compound	case	functional	remark	Zr 3d5/2 binding energy shift relative to the substrate peak [eV]
bare monoclinic ZrO2(-111)	surface Zr atom (bonded to 6 O, and to Cl of the adsorbate; 1.3 Å below the adsorbate-free surface's top heavy atom; one of 4 alike) beside the adsorbed product of the step TiCl3* → TiCl2* + Cl* (earlier: TiCl4 dissociates at its bond to Cl), coverage 0.75 per nm²	HSE06 ΔSCF on r²SCAN+rVV10 geometries	its lab check passed, but had no case like this; the product may have lower forms; less sure for a transition metal in a compound	0.20